LAK on r2SCAN geometries run on low-density amorphous InGaZnO4 (4.75 g/cm³), O atom (bonded to 2 In, 1 Ga and 1 Zn at 1.92 to 2.36 Å), defect-free, quenched sample 3 (remark: such values missed their lab check; a learned potential made the glass) finished: ¹⁷O quadrupole coupling C_Q (eQV_zz/h) = 3.17 MHz